Simulation summary

According to LC-ωPBE, a Si dangling bond (backed by three Si, a model of the Pb1 centre) near the interface of Si(001)/SiO$_2$ interface (0.6 Å into the Si from interface 2, total charge 0, reaction: Si• + H2 → Si-H + H) (remark: one path at one site in one model; the products have a lower arrangement; the same calculation in HSE06 missed its lab check) has a reverse barrier of 0.10 eV and an E$_{FS}$ − E$_{IS}$ of 0.89 eV.